| crystal | space group | system | experiment | method | result |
|---|---|---|---|---|---|
| MgCu2-type ZrZn$_{2}$ | - | -3% uniaxial strain along [001], other dimensions held | - | PBEsol | mean nearest-neighbour (NN) spacing 2.671 Å; shortest center-to-vertex distance in the Zn coordination polyhedron 2.535 Å; maximum distance from Zn to its first-shell neighbors 2.573 Å |
| rocksalt BaSe | Fm$\bar{3}$m | at 1 GPa | BaSe (NaCl type, Fm-3m) at ambient pressure: smallest direct gap 3.66 eV (single crystal, 2 K, direct gap at X point) | GW (G0W0 from PBE) | theoretical lowest direct bandgap 3.249 eV |